Calculated properties

| formula | symmetry | system | functional | ΔEf [eV per atom] |
|---|---|---|---|---|
| Zr2SnSe5 | Cm | - | r²SCAN+rVV10 | -1.2 |
| CoWO4(CO2) | Pc | - | r²SCAN+U+rVV10 | -1.6 |
| Cu3Te4Cl4 | Cmce | - | optB86b-vdW | -0.4 |
| Cu2TiSeO6 | P6322 | - | r²SCAN+rVV10 | -1.3 |
| Ba3Ru2P4 | C2/m | - | r2SCAN | -0.9 |
| Fe2GeO5 | P2/m | - | HSE06 | -1.6 |
| Fe2O(SO4)2 | C2/m | - | r²SCAN+U+rVV10 | -1.6 |
| Li4HgS3 | P-4m2 | - | HSEsol | -1.1 |
| Hf2Sn4Nb2O13 | P1 | - | r²SCANh | -2.5 |
| Sc7Si3 | Pnma | - | r2SCAN | -0.6 |
| ZrNbWN5 | Cmc21 | - | r2SCAN | -1.1 |
| FeScGaAlN4 | Cm | - | r2SCAN | -1.1 |
| GaSi2 | Imm2 | - | r2SCAN | 0.2 |
| Nd3Tb3CrBiTe | P-6 | no spin | r2SCAN | -0.5 |
| YAl3Se6 | R-3m | - | r²SCAN+rVV10 | -1.1 |
| YZn2MoO6 | Pca21 | - | r2SCAN | -2.4 |
| Mg3IrO6 | P21/c | - | r2SCAN | -2.0 |
| MnScThO5 | Pc | - | r²SCAN+U | -3.4 |
| AuSn5Ge | P63/mmc | - | r2SCAN | 0.3 |
| YPt5Al2 | I4/mmm | - | r2SCAN | -1.1 |
| CaTaCu2As3 | P2221 | - | r2SCAN | -0.5 |
| BaSn2As2 | R-3m | - | r²SCAN+rVV10 | -0.7 |
| ZrNbO4 | P-421m | - | r2SCAN | -3.2 |
| TiAgAu2P5 | P21/m | - | r²SCAN+rVV10 | -0.2 |
| BiCu(CO3)2 | P21/c | - | r²SCAN+rVV10 | -1.2 |
| Mn5O8 | R-3 | - | r²SCAN+U | -2.0 |
| Ti2Nb3C | P-1 | - | r2SCAN | -0.3 |
| BaIn2ZrSe6 | P-1 | - | r2SCAN | -1.3 |
| Ca3ScAlSb4 | Pnma | - | r²SCAN+rVV10 | -1.0 |
| CdInMoO4 | Imma | - | r²SCAN+U | -1.8 |
| CrZr2AsSe4 | C2/m | - | r²SCAN+rVV10 | -1.1 |
| Ni2O2·H2O | P-1 | - | r²SCAN+U+rVV10 | -1.1 |